Simulation summary

Compound & Symmetry & System & Method & Energy relative to the unstrained cell [meV/atom] & Mean in-plane stress, positive in tension [GPa] \\
\hline
half-Heusler TiCoSb & - & +1.2% biaxial strain in the (111) plane & GGA-PBE & 3.472 & 2.864 \\
La2Y3LuO9 & Cm & -2% biaxial strain in the (100) plane & GGA-PBE & 9.267 & -4.984 \\